DFT results

* GaZnMn₂ (space group P4/mmm): WC density of states within about 0.2 eV of the Fermi energy 0.533 states/eV per atom, mean Fermi speed 3.836 10⁵ m/s, spin polarization around the Fermi energy -32.11 %, max. atomic spin moment m_s 2.590 μB
* ZnSc₂ (space group I4/mmm): MACE-MPA-0 (machine-learned potential) bulk modulus 51 GPa